First-principles data

Within r²SCAN on r²SCAN+rVV10 geometries, a Cl atom (in Cl4Si2; bonded to Si; one of 4 alike) of the adsorbed product of the step O-H* + O-Si(SiCl3)Cl2* → (O)2Si(SiCl3)Cl* + HCl (earlier: Si2Cl6 binds at O-H and loses Cl as HCl; SiCl3 = trichlorosilyl) on amorphous SiO2 with 4.1 OH groups/nm² (θ = 0.69 nm⁻²) (remark: one small patch, and a learned potential made the glass; the surface is metastable, as it has a lower form; the product may have lower forms) is found to have a Bader charge on Cl in the ground state of -0.73 e, a Q_Bader of Cl (final state, incl. core-hole charge) of 0.03 e, a Bader electron gain ΔN of the adsorbate in response to core ionization (overestimates the transferred charge) of 0.08 and a CLS_max − CLS_min for Cl 2p3/2 over like atoms (initial state) of 0.18 eV.